[r2SCAN] cementite-type Pd₃P: formation energy from the elements = -0.51 eV atom⁻¹
[r2SCAN] Ni₂Bi₂Sb (P6₃/mmc): bulk modulus K = 66 GPa